Calculated properties

With r2SCAN+U, we obtain for Na5Cr(PO4)2F2 (P-3) an electrons per atom (filled shells, F 2p) of 5.7 and a band centre from the valence band top (filled shells, F 2p) of -4.12 eV.